We ran r2SCAN with spin-orbit coupling on AgGa4GeSb3 (#215) and found that its E_inv (r2SCAN, negative for inverted bands) is -0.76 eV.
When BiInSeTe (#166) is calculated with r2SCAN with spin-orbit coupling, the E_inv (r2SCAN, negative for inverted bands) is 0.57 eV.
When Bi2CdInRb (#11) is calculated with r2SCAN with spin-orbit coupling, the E_inv (r2SCAN, negative for inverted bands) is -0.24 eV.
When K6Hg3PbSn2 (Cmcm) is calculated with r2SCAN with spin-orbit coupling, the E_inv (r2SCAN, negative for inverted bands) is 0.42 eV.